First-principles data

| Compound | Space group | System | Functional | Result | observed |
|---|---|---|---|---|---|
| Sn4Sb5Te3 | P3m1, No. 156 | without spin polarization | r2SCAN+rVV10 | density 6.52 g/cm³; cohesive energy 3.06 eV/atom; states at Fermi level 0.277 per eV per atom | - |
| TlPb2S2Cl | Cmme, No. 67 | - | r2SCAN+rVV10 | density 7.15 g/cm³; cohesive energy 3.49 eV/atom | - |
| Ni3GaTe2 | P63/mmc | - | r2SCAN+rVV10 | density 7.68 g/cm³; energy above competing phases -10 meV/atom; cohesive energy 4.11 eV/atom; states at Fermi level 0.61 per eV per atom | - |
| Y2Ru2Al | P4/mbm, No. 127 | - | r2SCAN meta-GGA | density 6.80 g/cm³; energy above competing phases 49 meV/atom; cohesive energy 5.34 eV/atom; states at Fermi level 0.43 per eV per atom | - |
| silver(II) oxide (AgO) | Cccm, No. 66 | - | r2SCAN+rVV10 | density 7.43 g/cm³; energy above competing phases 14 meV/atom; cohesive energy 3.18 eV/atom; states at Fermi level 0.49 per eV per atom | AgO (P21/c): density 7.5 g/cm³ (298 K) |
| LiMgNb3O9 | Cc | - | r2SCAN meta-GGA | density 4.64 g/cm³; cohesive energy 6.31 eV/atom | - |
| YAgS2 | R-3m, No. 166 | - | r2SCAN meta-GGA | density 5.05 g/cm³; energy above competing phases 35 meV/atom; cohesive energy 4.76 eV/atom | - |
| Cd2SnAs2 | P-3m1 | - | r2SCAN meta-GGA | density 6.68 g/cm³; energy above competing phases 87 meV/atom; cohesive energy 2.31 eV/atom; states at Fermi level 0.04 per eV per atom | - |
| CaCd4As3 | R-3m | - | r2SCAN meta-GGA | density 6.07 g/cm³; cohesive energy 2.29 eV/atom; states at Fermi level 0.215 per eV per atom | - |
| niobium pentoxide (Nb2O5) | Pmmn, No. 59 | without spin polarization | r2SCAN+rVV10 | density 4.53 g/cm³; cohesive energy 6.87 eV/atom | Nb2O5 (phase not stated): density 4.47 g/cm³ (theoretical (fully dense)), cohesive energy 6.85 eV per atom (atomization enthalpy at 298 K, from measured heats, thermochemical cycle) |
| RbTi2N3 | P-3m1, No. 164 | - | DFT (PBEsol) | density 5.14 g/cm³ | - |
| Rb2WO2F4 | Cm, No. 8 | - | r2SCAN meta-GGA | density 5.11 g/cm³; energy above competing phases -69 meV/atom; cohesive energy 4.97 eV/atom | - |
| LiBe3AlS5 | P2_1, No. 4 | - | r2SCAN meta-GGA | density 2.25 g/cm³; energy above competing phases 44 meV/atom; cohesive energy 4.41 eV/atom | - |
| HfTaB4 | Immm, No. 71 | - | DFT (PBEsol) | density 11.93 g/cm³; states at Fermi level 0.21 per eV per atom | - |
| LiPt2Cu | P6_3/mmc, No. 194 | - | r2SCAN meta-GGA | density 14.00 g/cm³; energy above competing phases 47 meV/atom; cohesive energy 4.60 eV/atom; states at Fermi level 0.33 per eV per atom | - |
| Li3BaCd2 | P6/mmm, No. 191 | - | DFT (PBEsol) | density 4.26 g/cm³; states at Fermi level 0.44 per eV per atom | - |
| K4P2S6 | C2/m, No. 12 | - | r2SCAN meta-GGA | density 1.93 g/cm³; energy above competing phases 29 meV/atom; cohesive energy 3.42 eV/atom | - |
| Ga6Ge2SiS3 | Pna2_1, No. 33 | - | r2SCAN meta-GGA | density 4.35 g/cm³; energy above competing phases 34 meV/atom; cohesive energy 3.55 eV/atom | - |
| iridarsenite (iridium diarsenide) | - | - | r2SCAN meta-GGA | density 10.73 g/cm³; energy above competing phases -115 meV/atom; cohesive energy 4.84 eV/atom | density 10.86 g/cm³ (300 K) |
| calcium metaniobate (CaNb2O6) | C2/m, No. 12 | - | r2SCAN+rVV10 | density 4.36 g/cm³; energy above competing phases 28 meV/atom; cohesive energy 6.79 eV/atom | CaNb2O6 (Pbcn): density 4.72 g/cm³ |
| MoRuB3 | P63mc | - | r2SCAN meta-GGA | density 7.79 g/cm³; energy above competing phases 136 meV/atom; cohesive energy 6.38 eV/atom; states at Fermi level 0.23 per eV per atom | - |
| niobium monohydride (NbH) | I-4m2, No. 119 | - | r2SCAN meta-GGA | density 7.49 g/cm³; energy above competing phases 21 meV/atom; cohesive energy 4.64 eV/atom; states at Fermi level 0.23 per eV per atom | NbH (phase not stated): density 7.6 g/cm³ |
| ordered Ga0.5Al0.5 | Aem2, No. 39 | - | r2SCAN meta-GGA | density 4.12 g/cm³; states at Fermi level 0.127 per eV per atom | - |
| Rb2Au3Bi | R3m, No. 160 | - | DFT (PBE) | density 7.69 g/cm³; energy above competing phases 37 meV/atom; cohesive energy 2.50 eV/atom; states at Fermi level 0.09 per eV per atom | - |
| Ca2InS3 | I4/mmm, No. 139 | - | r2SCAN+rVV10 | density 3.55 g/cm³; energy above competing phases 70 meV/atom; cohesive energy 4.54 eV/atom; states at Fermi level 0.13 per eV per atom | - |
| RuRh2H8 | P4/mmm, No. 123 | - | r2SCAN meta-GGA | density 7.17 g/cm³; energy above competing phases 21 meV/atom; cohesive energy 3.25 eV/atom; states at Fermi level 0.09 per eV per atom | - |
| Pb2TeI2 | P-3m1, No. 164 | - | vdW-DF3-opt2 | density 6.76 g/cm³; energy above competing phases 6 meV/atom | - |
| SrNiAsH2 | P-6m2, No. 187 | - | r2SCAN meta-GGA | density 5.39 g/cm³; energy above competing phases 22 meV/atom; cohesive energy 3.38 eV/atom; states at Fermi level 0.29 per eV per atom | - |
| PdAs | P63/mmc | - | r2SCAN+rVV10 | density 8.74 g/cm³; energy above competing phases 74 meV/atom; cohesive energy 4.05 eV/atom; states at Fermi level 0.42 per eV per atom | - |
| K3BaSbTe | P-6m2, No. 187 | - | r2SCAN+rVV10 | density 3.72 g/cm³; energy above competing phases 30 meV/atom; cohesive energy 2.80 eV/atom | - |
| LaPd3H | Pm-3m | - | r2SCAN meta-GGA | density 9.90 g/cm³; energy above competing phases 109 meV/atom; cohesive energy 4.29 eV/atom; states at Fermi level 0.35 per eV per atom | - |
| Li2BaPb | Pmmn, No. 59 | - | r2SCAN+rVV10 | density 5.19 g/cm³; energy above competing phases -32 meV/atom; cohesive energy 2.67 eV/atom; states at Fermi level 0.08 per eV per atom | - |